Computed values

With r²SCAN, we obtain for ZnNi₂Sc (space group Fm3̄m, no. 225) an intensity reflection coefficient at 450 nm of 52 %, an intensity reflection coefficient at 550 nm of 47 %, an intensity reflection coefficient at 633 nm of 54 % and an intensity reflection coefficient at 650 nm of 55 %. Calculations on Ga₄Ni₃MgLa₂ (space group P4̄m2, no. 115) with r²SCAN yield an intensity reflection coefficient at 450 nm of 50 %, an intensity reflection coefficient at 550 nm of 52 %, an intensity reflection coefficient at 633 nm of 60 % and an intensity reflection coefficient at 650 nm of 60 %. With r²SCAN, we obtain for Y3Cu4Al2 (space group C2/m) an intensity reflection coefficient at 450 nm of 43 %, an intensity reflection coefficient at 550 nm of 58 %, an intensity reflection coefficient at 633 nm of 64 % and an intensity reflection coefficient at 650 nm of 66 %. With r²SCAN, we obtain for Sn₃IrBa (space group I4mm, no. 107) an intensity reflection coefficient at 450 nm of 48 %, an intensity reflection coefficient at 550 nm of 49 %, an intensity reflection coefficient at 633 nm of 52 % and an intensity reflection coefficient at 650 nm of 54 %.